formula & space group & case & theory & remark & result \\
\hline
paramontroseite vanadium dioxide & Pnma & $\mathrm{Pt_{V}}$ center, 1 in 8 & HSE06 & doubtful: it includes the strain energy of another functional's geometry & substitutional energy 6.21 eV \\
La$_3$PdSn$_3$Ge$_2$ & P$\bar{6}$2m & - & PBEsol & - & lowest q = 0 optical phonon frequency ν$_{opt}$ (minus sign if imaginary) -33.57 1/cm \\
Ca$_2$NbN$_3$ (100) & C2/c & 9.2 Å film & HSE06 & - & ionization potential 5.03 eV \\
potassium lanthanum sulfide (KLaS$_2$) & R$\bar{3}$m & (11$\bar{2}$0) face, 8.5 Å film & LDA & doubtful: it includes the strain energy of another functional's geometry & surface energy 0.77 J/m^2 \\
ordered IrIn$_{0.2}$Ga$_{0.8}$ (110) & P4/mmm & 8.5 Å film & HSE06 & - & calculated E$_g$ 0.00 eV \\
AgZnGaS3 & Cm & (010) surface, 5.7 Å film & PBEsol & - & ionization potential 5.87 eV \\
Al & I4/mmm & Au substituting for Al, 1 in 36 & rVV10 & doubtful: it includes the strain energy of another functional's geometry & substitutional energy -0.36 eV \\
Zr$_5$Sn$_3$ & P6$_3$/mcm & $\mathrm{Sb_{Sn}}$ center, 1 in 12 & r²SCAN+SOC & doubtful: it includes the strain energy of another functional's geometry & substitutional energy -0.46 eV \\
Sc$_2$ZnAl$_3$ & P6$_3$/mmc & $\mathrm{Sn_{Zn}}$ center, 1 in 6 & PBEsol & - & substitutional energy 0.19 eV \\
TaNbWMo & F-43m & (110) surface, 9.1 Å film & PBEsol & - & N(E) within ~0.2 eV of E$_F$ 0.883 states/eV per atom \\
LiCd$_3$Ti$_4$Al$_4$Ga$_4$ & Fmm2 & - & r²SCAN & - & formation enthalpy -0.28 eV atom⁻¹ \\
Al$_2$TaNbO$_8$ & Cm & $\mathrm{V_{O}}^{×}$ center (site 6 of 8), 36-atom cell & PBEsol & - & total spin moment per cell 2 μB; highest spin moment of any atom 0.443 μB \\
Pt$_2$Pd$_5$ & C2/m & $\mathrm{V_{Pd}}^{×}$ center (next to 9 Pd and 3 Pt), 28-atom cell, Pd-rich & HSE06 & doubtful: it includes the strain energy of another functional's geometry & defect formation enthalpy ΔH$_f$ 1.21 eV \\
Hf$_3$Co & Cmcm & $\mathrm{V_{Hf}}^{×}$ center (15-fold site), 24-atom cell, Co-rich & SOGGA & doubtful: it includes the strain energy of another functional's geometry & defect formation enthalpy ΔH$_f$ 3.08 eV \\
BeCu$_2$SnTe$_4$ & I$\bar{4}$ & $\mathrm{Ag_{Cu}}$ center (site 1 of 2), 1 in 8 & PBE0 & doubtful & calculated largest energy gap near the Fermi level 1.534 eV \\
MgTi$_4$N$_5$ (001) & Immm & 22.4 Å film & BEEF-vdW & - & WF 3.56 eV \\
Mg2SiO4 & Cmc21 & Pd substituting for Mg (4-fold site), 1 in 12 & vdW-DF-cx & doubtful: it includes the strain energy of another functional's geometry & substitutional energy 5.81 eV \\
NbAu & Cmme & - & SevenNet-l3i5 (machine-learned potential) & doubtful: it relaxed to a cell whose proportions differ from the given one's by over 8% & formation enthalpy -0.14 eV atom⁻¹ \\
MgGaAs & C2 & - & PBEsol & doubtful: the gap is so narrow that the bands may be crossed or inverted & calculated minimum vertical band gap 0.197 eV \\
TlAsTe$_2$ & R3m & - & r²SCAN & - & CBM effective mass 0.19 m_e \\
HgZn$_2$Te$_3$ (11$\bar{2}$0) & P3m1 & 4.4 Å film & HSE06@PBE & - & electron affinity χ 3.13 eV \\
ordered GaP$_{0.375}$As$_{0.625}$ & Cm & $\mathrm{V_{P}}^{×}$ center (site 1 of 3), 32-atom cell & M05 & doubtful & total spin moment per cell 0.000 μB; highest spin moment of any atom 0.000 μB \\
SrMgAg (100) & P4/nmm & 9.1 Å film & HSE06 & - & calculated E$_g$ 0.00 eV \\
ScAgTe$_2$ (001) & P$\bar{4}$2$_1$m & 18.2 Å film & r²SCAN & - & ionization potential 5.12 eV \\